Computed values

r2SCAN+rVV10 gives C10H6Br4Cl2CoN2 (P-4b2) a formation energy from the elements of -0.09 eV per atom.
r2SCAN+U gives lithium silver chromium chloride (Li4AgCrCl8) (Cmmm) an opposite-spin valence band edge below the VBM of 0.00 eV and an energy of the other spin channel's band edge above the conduction band minimum of 1.28 eV.